When an ordered monolayer of the alkyne C20H38 (R-C≡CH → RCC* + ½ H2, R = octadecyl) on unmodified platinum (111) (3.75 × 10¹⁴ molecules/cm², 1 per cell) is calculated with r²SCAN+rVV10 on rev-vdW-DF2 geometries (remark: this kind of calculation missed its lab check; such changes were mostly too negative), the Φ_coated − Φ_uncoated is -2.36 eV.

When an ordered monolayer of the carboxylic acid C7H6O2 (R-COOH → RCOO* + ½ H2, R = phenyl) on unmodified silver (111) (3.47 × 10¹⁴ molecules/cm², 1 per cell) is calculated with r²SCAN+rVV10 on rev-vdW-DF2 geometries (remark: this kind of calculation missed its lab check; such changes were mostly too negative), the Φ_coated − Φ_uncoated is -0.56 eV.